DFT results

formula	functional	work of separation [J m-2]	d_min (film–substrate) [Å]	interface dipole [eV]
InGaN2(100) [wurtzite (11-20)]/SrSnO3(010) interface	r2SCAN+rVV10	3.29	2.09	0.508